First-principles data

crystal	system	functional	remark	result
Si(111), with one H on each top Si atom	etch step (*Si)GeH2(OH) + HF(g) → *SiH + GeH2F(OH)(g) (HF breaking the last Ge-Si back bond), 1.15 nm² cell	ωB97M-V//r2SCAN+rVV10 with a CCSD(T) cluster correction	r2SCAN+rVV10 missed its lab check on barriers	activation barrier (from the adsorbed state) 2.29 eV; transition-state energy (relative to the separated reactants) 1.80 eV; reverse barrier (from the adsorbed products) 2.23 eV
amorphous SiO2 surface bearing 4.1 OH per square nanometer	etch step (*O)SiF3 + COF2(g) → *OCOF + SiF4(g) (COF2 breaking the last Si-O back bond; once the site has reacted with 2 HF), Si center with bond distances of 1.56, 1.57 and 1.57 Å to F and 1.60 Å to O before reaction, 1.60 Å bond cleaved, 1.45 nm² simulation cell	HSE06-D3(BJ)//r2SCAN+rVV10 with a ωB97M-V cluster correction	r2SCAN+rVV10 missed its lab check on barriers; one patch of a glass that a learned potential made; one site of one small amorphous model; the surface is metastable, as it has a lower form	activation barrier (from the adsorbed state) 1.86 eV; transition-state energy (relative to the separated reactants) 1.46 eV; reverse barrier (from the adsorbed products) 1.89 eV; overall barrier (largest rise from any state to a later one, desorption included) 1.86 eV